{"formula": "FeMn", "sg": "Cmmm, no. 65", "case": "biaxial ε∥ = +1.2%, (010) plane", "xc": "MEAM (force field)", "energy relative to the unstrained structure [meV/atom]": 1.175, "average in-plane stress (σxx + σyy)/2 (tensile > 0) [GPa]": 1.230}
{"formula": "InRhRuHf", "sg": "P-43m, no. 215", "case": "biaxial ε∥ = -1.5%, (111) plane", "xc": "PET-OMAD-S (machine-learned potential)", "energy relative to the unstrained structure [meV/atom]": 8.284, "average in-plane stress (σxx + σyy)/2 (tensile > 0) [GPa]": -5.555}
{"formula": "Ca2PbCl6", "sg": "P-31m", "case": "+0.75% biaxial strain in the (0001) plane", "xc": "PET-OMAD-S+D3(BJ) (machine-learned potential)", "energy relative to the unstrained structure [meV/atom]": 0.407, "average in-plane stress (σxx + σyy)/2 (tensile > 0) [GPa]": 0.325}
{"formula": "ZrHf3C2", "sg": "Pm, no. 6", "case": "ε_[010] = +2%, uniaxial", "xc": "DFT (r2SCAN)", "energy relative to the unstrained structure [meV/atom]": 4.495, "uniaxial normal stress (compression negative) [GPa]": 4.222}